Calculations on Fe5Pd (space group Cmmm) with r²SCAN yield a shear modulus of 77 GPa and a Young's modulus of 203 GPa.
Calculations on V3Sb4 (space group C2/m) with GGA-PBEsol yield a bulk modulus of 101 GPa.
With r²SCAN, we obtain for a hexagonal divanadium nitride(21-31) slab a surface energy of 2.86 J/m².
Calculations on a CsUO3F(001) slab (space group P2_1/m) with r²SCAN yield an ionization potential of 5.93 eV.
With the study of a defect (r2SCAN, against HSE06's band edges), we obtain for the F interstitial in Ca6Si2O (space group P2_1/c) a defect's formation energy in mid-gap, under the growth that favours it of 0.03 eV and an interstitial's formation energy in mid-gap, from its element of -6.34 eV.
Calculations on Mg3Zr2O7 (space group I4/mmm) with r²SCAN yield a volume of 13.2 Å³ per atom.
With r²SCAN, we obtain for Lu6Cu23 (space group Fm-3m) an energy of the cheapest swap of two unlike atoms of 1.58 eV.
Calculations on Sr3Ga2O6 (space group I4/mmm) with r²SCAN yield a surface energy of the lowest termination of (001) of 0.747 J/m².